Formula	Space group	Functional	Result	experimental value
BiPd14Mg	P4/mmm, No. 123	r2SCAN	plasma frequency ω_p 3.47 eV; RMS Fermi velocity 2.53 ×10⁵ m/s; ρλ 11.7 ×10⁻¹⁶ Ω m²; minimum plasma frequency 3.20 eV; maximum plasma frequency 3.60 eV; ρλ product along the best axis 11.1 ×10⁻¹⁶ Ω m²	-
Y3Rh3In2Sn	Amm2	r2SCAN	imaginary dielectric function ε_2 (interband only) at 0.5 eV 71; imaginary dielectric function ε_2 (interband only) at 0.75 eV 53; imaginary dielectric function ε_2 (interband only) at 1 eV 35; imaginary dielectric function ε_2 (interband only) at 1.25 eV 24; imaginary dielectric function ε_2 (interband only) at 1.5 eV 18; imaginary dielectric function ε_2 (interband only) at 2 eV 13	-
InAu	P63/mmc, No. 194	HSE06	computed band gap 0.00 eV	InAu (phase not stated): band gap = 0 eV (a metal, no gap)
Zn10Pd3	Cm, No. 8	r2SCAN	density of states at the Fermi level 0.26 per eV per atom	-